DFT results

When trigonal Al6P2AsSb3 (space group P3m1, No. 156) is calculated with AM05, the harmonic average of the effective mass of holes over crystal directions is 0.267 m₀.

We ran DFT-PBEsol on GeC (space group Ama2) and found that its E_form is 0.8 eV atom⁻¹.

We ran PET-OMat-S (machine-learned potential) on trigonal ordered Sc0.25In0.25Ga0.5N (space group P3m1, No. 156) and found that its atomic volume is 14 A^3/atom.

We ran r²SCAN+D3(BJ) on tetragonal SrGe2 (strontium digermanide) (space group I41/amd, No. 141) (remark: doubtful: it includes the strain energy of another functional's geometry) and found that its E_form is -0.6 eV atom⁻¹.

We ran DFT (LDA) on monoclinic CsHTe (space group P21/m, No. 11) and found that its harmonic average of the effective mass of holes over crystal directions is 0.707 m₀.

We ran DFT-PBEsol on orthorhombic CuSb2 (space group Pnnm, No. 58) and found that its calculated band gap is 0.0 eV.

We ran BEEF-vdW on TiZnAl2 (space group I4/mmm) and found that its ρλ figure of merit for basal-plane transport is 9.644 10⁻¹⁶ Ω m² and its ρ × λ parallel to the c axis is 9.381 10⁻¹⁶ Ω m².

When rhombohedral ordered Mg0.4Hg0.2Zn0.4O (space group R3m, No. 160) (P = 12 GPa) is calculated with DFT-PBEsol (remark: without LO-TO splitting), the maximum zone-center phonon frequency (no LO-TO splitting) is 660 cm⁻¹.